DFT results

Within HSEsol, RaCd2As2 (space group #139) is found to have a total magnetic moment per atom of 0.00 Bohr magnetons per atom.